According to r²SCAN+rVV10, GePO3F (P21/c) has a vib. free energy (50 K) of 83 meV/atom, a vib. free energy (100 K) of 81 meV/atom, a vib. free energy (200 K) of 70 meV/atom, a vib. free energy (298 K) of 53 meV/atom, a vib. free energy (600 K) of -34 meV/atom and a vib. free energy (1000 K) of -201 meV/atom.

According to DFT-r2SCAN, CaY2O4 (Pnma, No. 62) has a vib. free energy (50 K) of 55 meV/atom, a vib. free energy (100 K) of 54 meV/atom, a vib. free energy (200 K) of 44 meV/atom, a vib. free energy (298 K) of 26 meV/atom, a vib. free energy (600 K) of -69 meV/atom and a vib. free energy (1000 K) of -251 meV/atom.

At the DFT-r2SCAN level, CaZrGeO5 (P-1) shows a vib. free energy (50 K) of 68 meV/atom, a vib. free energy (100 K) of 66 meV/atom, a vib. free energy (200 K) of 57 meV/atom, a vib. free energy (298 K) of 41 meV/atom, a vib. free energy (600 K) of -46 meV/atom and a vib. free energy (1000 K) of -216 meV/atom.

According to r²SCAN+rVV10, C6H2NF5 (Cc) has a vib. free energy (50 K) of 151 meV/atom, a vib. free energy (100 K) of 149 meV/atom, a vib. free energy (200 K) of 141 meV/atom, a vib. free energy (298 K) of 129 meV/atom, a vib. free energy (600 K) of 64 meV/atom and a vib. free energy (1000 K) of -65 meV/atom.

At the r²SCAN+rVV10 level, A7 elemental antimony shows a vib. free energy (50 K) of 18 meV/atom, a vib. free energy (100 K) of 10 meV/atom, a vib. free energy (200 K) of -19 meV/atom, a vib. free energy (298 K) of -61 meV/atom, a vib. free energy (600 K) of -232 meV/atom and a vib. free energy (1000 K) of -519 meV/atom.

According to r²SCAN+rVV10, BiCuSe2 (Pnma, No. 62) has a vib. free energy (50 K) of 20 meV/atom, a vib. free energy (100 K) of 13 meV/atom, a vib. free energy (200 K) of -15 meV/atom, a vib. free energy (298 K) of -55 meV/atom, a vib. free energy (600 K) of -220 meV/atom and a vib. free energy (1000 K) of -500 meV/atom.

According to DFT-r2SCAN, CsSr(N3)3 (C2/c) has a vib. free energy (50 K) of 98 meV/atom, a vib. free energy (100 K) of 95 meV/atom, a vib. free energy (200 K) of 80 meV/atom, a vib. free energy (298 K) of 57 meV/atom, a vib. free energy (600 K) of -44 meV/atom and a vib. free energy (1000 K) of -229 meV/atom.

According to r²SCAN+U, Ag3MnF7 (Cm) has a vib. free energy (50 K) of 38 meV/atom, a vib. free energy (100 K) of 34 meV/atom, a vib. free energy (200 K) of 15 meV/atom, a vib. free energy (298 K) of -13 meV/atom, a vib. free energy (600 K) of -142 meV/atom and a vib. free energy (1000 K) of -371 meV/atom.

According to r²SCAN+rVV10, RbCeSe2 (R-3m) has a vib. free energy (50 K) of 19 meV/atom, a vib. free energy (100 K) of 12 meV/atom, a vib. free energy (200 K) of -15 meV/atom, a vib. free energy (298 K) of -55 meV/atom, a vib. free energy (600 K) of -221 meV/atom and a vib. free energy (1000 K) of -500 meV/atom.

At the DFT-r2SCAN level, ZrF4 (P-1) shows a vib. free energy (50 K) of 56 meV/atom, a vib. free energy (100 K) of 55 meV/atom, a vib. free energy (200 K) of 44 meV/atom, a vib. free energy (298 K) of 26 meV/atom, a vib. free energy (600 K) of -68 meV/atom and a vib. free energy (1000 K) of -251 meV/atom.

At the DFT-r2SCAN level, Mg2SeS (P-4m2, No. 115) shows a vib. free energy (50 K) of 40 meV/atom, a vib. free energy (100 K) of 37 meV/atom, a vib. free energy (200 K) of 22 meV/atom, a vib. free energy (298 K) of -3 meV/atom, a vib. free energy (600 K) of -121 meV/atom and a vib. free energy (1000 K) of -335 meV/atom.

According to DFT-r2SCAN, Ba3ZnRu2O9 (P-3m1, No. 164) has a vib. free energy (50 K) of 55 meV/atom, a vib. free energy (100 K) of 53 meV/atom, a vib. free energy (200 K) of 42 meV/atom, a vib. free energy (298 K) of 22 meV/atom, a vib. free energy (600 K) of -77 meV/atom and a vib. free energy (1000 K) of -265 meV/atom.

According to DFT-r2SCAN, FeCo4Al5 (P4/mmm, No. 123) has a vib. free energy (50 K) of 52 meV/atom, a vib. free energy (100 K) of 51 meV/atom, a vib. free energy (200 K) of 42 meV/atom, a vib. free energy (298 K) of 25 meV/atom, a vib. free energy (600 K) of -68 meV/atom and a vib. free energy (1000 K) of -249 meV/atom.

According to DFT-r2SCAN, Ba2Hf7O16 (R-3) has a vib. free energy (50 K) of 62 meV/atom, a vib. free energy (100 K) of 61 meV/atom, a vib. free energy (200 K) of 51 meV/atom, a vib. free energy (298 K) of 33 meV/atom, a vib. free energy (600 K) of -59 meV/atom and a vib. free energy (1000 K) of -236 meV/atom.

At the DFT-r2SCAN level, Fe2Ni (Cmcm, No. 63) shows a vib. free energy (50 K) of 39 meV/atom, a vib. free energy (100 K) of 37 meV/atom, a vib. free energy (200 K) of 23 meV/atom, a vib. free energy (298 K) of 0.0 meV/atom, a vib. free energy (600 K) of -114 meV/atom and a vib. free energy (1000 K) of -324 meV/atom.

At the r²SCAN+U level, NiSiO3 (C2/c) shows a vib. free energy (50 K) of 88 meV/atom, a vib. free energy (100 K) of 87 meV/atom, a vib. free energy (200 K) of 80 meV/atom, a vib. free energy (298 K) of 68 meV/atom, a vib. free energy (600 K) of -3 meV/atom and a vib. free energy (1000 K) of -150 meV/atom.

According to DFT-r2SCAN, Y2SiO5 (Pnma) has a vib. free energy (50 K) of 75 meV/atom, a vib. free energy (100 K) of 73 meV/atom, a vib. free energy (200 K) of 66 meV/atom, a vib. free energy (298 K) of 52 meV/atom, a vib. free energy (600 K) of -27 meV/atom and a vib. free energy (1000 K) of -185 meV/atom.

According to r²SCAN+rVV10, MnN4H8Cl2 (C2/m) has a vib. free energy (50 K) of 214 meV/atom, a vib. free energy (100 K) of 212 meV/atom, a vib. free energy (200 K) of 205 meV/atom, a vib. free energy (298 K) of 193 meV/atom, a vib. free energy (600 K) of 133 meV/atom and a vib. free energy (1000 K) of 15 meV/atom.

According to r²SCAN+rVV10, GaSbO3 (R-3, No. 148) has a vib. free energy (50 K) of 66 meV/atom, a vib. free energy (100 K) of 64 meV/atom, a vib. free energy (200 K) of 55 meV/atom, a vib. free energy (298 K) of 38 meV/atom, a vib. free energy (600 K) of -50 meV/atom and a vib. free energy (1000 K) of -221 meV/atom.

At the DFT-r2SCAN level, HoBi2O4Cl (P4/mmm, No. 123) shows a vib. free energy (50 K) of 48 meV/atom, a vib. free energy (100 K) of 45 meV/atom, a vib. free energy (200 K) of 30 meV/atom, a vib. free energy (298 K) of 6 meV/atom, a vib. free energy (600 K) of -107 meV/atom and a vib. free energy (1000 K) of -314 meV/atom.

According to DFT-r2SCAN, LaPtAl (Pnma, No. 62) has a vib. free energy (50 K) of 25 meV/atom, a vib. free energy (100 K) of 19 meV/atom, a vib. free energy (200 K) of -5 meV/atom, a vib. free energy (298 K) of -41 meV/atom, a vib. free energy (600 K) of -194 meV/atom and a vib. free energy (1000 K) of -456 meV/atom.

At the DFT-r2SCAN level, KSmP2S6 (P2_1, No. 4) shows a vib. free energy (50 K) of 45 meV/atom, a vib. free energy (100 K) of 42 meV/atom, a vib. free energy (200 K) of 26 meV/atom, a vib. free energy (298 K) of 0.0 meV/atom, a vib. free energy (600 K) of -118 meV/atom and a vib. free energy (1000 K) of -332 meV/atom.

According to DFT-r2SCAN, RbCO2N5 (Cc, No. 9) has a vib. free energy (50 K) of 115 meV/atom, a vib. free energy (100 K) of 111 meV/atom, a vib. free energy (200 K) of 98 meV/atom, a vib. free energy (298 K) of 79 meV/atom, a vib. free energy (600 K) of -7 meV/atom and a vib. free energy (1000 K) of -167 meV/atom.

At the r²SCAN+rVV10 level, AgBSe2 (P-1, No. 2) shows a vib. free energy (50 K) of 42 meV/atom, a vib. free energy (100 K) of 36 meV/atom, a vib. free energy (200 K) of 13 meV/atom, a vib. free energy (298 K) of -20 meV/atom, a vib. free energy (600 K) of -160 meV/atom and a vib. free energy (1000 K) of -403 meV/atom.

According to DFT-r2SCAN, Na6CdCl8 (Fm-3m) has a vib. free energy (50 K) of 27 meV/atom, a vib. free energy (100 K) of 22 meV/atom, a vib. free energy (200 K) of 1 meV/atom, a vib. free energy (298 K) of -31 meV/atom, a vib. free energy (600 K) of -173 meV/atom and a vib. free energy (1000 K) of -422 meV/atom.

According to r²SCAN+rVV10, technetium trioxide fluoride (P2_1/c, No. 14) has a vib. free energy (50 K) of 75 meV/atom, a vib. free energy (100 K) of 73 meV/atom, a vib. free energy (200 K) of 62 meV/atom, a vib. free energy (298 K) of 44 meV/atom, a vib. free energy (600 K) of -46 meV/atom and a vib. free energy (1000 K) of -218 meV/atom.

At the DFT-r2SCAN level, yttrium trifluoride (P6_3/m, No. 176) shows a vib. free energy (50 K) of 52 meV/atom, a vib. free energy (100 K) of 51 meV/atom, a vib. free energy (200 K) of 41 meV/atom, a vib. free energy (298 K) of 23 meV/atom, a vib. free energy (600 K) of -72 meV/atom and a vib. free energy (1000 K) of -255 meV/atom.

According to DFT-r2SCAN, scheelite-type neodymium(III) arsenate has a vib. free energy (50 K) of 72 meV/atom, a vib. free energy (100 K) of 71 meV/atom, a vib. free energy (200 K) of 62 meV/atom, a vib. free energy (298 K) of 45 meV/atom, a vib. free energy (600 K) of -39 meV/atom and a vib. free energy (1000 K) of -205 meV/atom.

According to r²SCAN+rVV10, InGeSe (R-3m) has a vib. free energy (50 K) of 27 meV/atom, a vib. free energy (100 K) of 22 meV/atom, a vib. free energy (200 K) of -1 meV/atom, a vib. free energy (298 K) of -35 meV/atom, a vib. free energy (600 K) of -183 meV/atom and a vib. free energy (1000 K) of -438 meV/atom.

At the DFT-r2SCAN level, WN (Pm-3m) shows a vib. free energy (50 K) of 68 meV/atom, a vib. free energy (100 K) of 66 meV/atom, a vib. free energy (200 K) of 55 meV/atom, a vib. free energy (298 K) of 37 meV/atom, a vib. free energy (600 K) of -55 meV/atom and a vib. free energy (1000 K) of -231 meV/atom.

At the DFT-r2SCAN level, Zr3AlC (Cmcm, No. 63) shows a vib. free energy (50 K) of 47 meV/atom, a vib. free energy (100 K) of 45 meV/atom, a vib. free energy (200 K) of 32 meV/atom, a vib. free energy (298 K) of 11 meV/atom, a vib. free energy (600 K) of -96 meV/atom and a vib. free energy (1000 K) of -296 meV/atom.

At the DFT-r2SCAN level, AgCo5S8 (F-43m, No. 216) shows a vib. free energy (50 K) of 48 meV/atom, a vib. free energy (100 K) of 46 meV/atom, a vib. free energy (200 K) of 35 meV/atom, a vib. free energy (298 K) of 15 meV/atom, a vib. free energy (600 K) of -87 meV/atom and a vib. free energy (1000 K) of -280 meV/atom.